Calculated properties

Crystal & Symmetry & System & Method & Remark & Isotropic component of the germanium-73 hyperfine tensor [MHz] & ⁷³Ge dipolar hyperfine constant T (A∥ = a$_{iso}$ + 2T) [MHz] \\
\hline
diamond-cubic Ge & Fd-3m & Ag on Ge's site, at the measured lattice, charge -2, spin 1/2, about Cs symmetry, nucleus: Ge with 3 Ge at 2.43 to 2.45 Å and 1 Ag at 2.48 Å, with the most spin & DD-PBE0 on HSE06 geometries & probably depends on the cell's size; sensitive to the k-mesh; the isotropic part lacks core polarization & -69.8 & -9.95 \\
rutile GeO$_{2}$ & P4$_{2}$/mnm & Hg dopant on a Ge site ($\mathrm{Hg_{Ge}}$), charge -1, spin 1/2, about D2h symmetry, nucleus: Ge with 6 O at 1.83 to 1.94 Å, 2.93 Å from the atom with the most spin, mean of 2 alike & r2SCAN on HSE06 geometries & the isotropic part lacks core polarization & 8.53 & -0.18 \\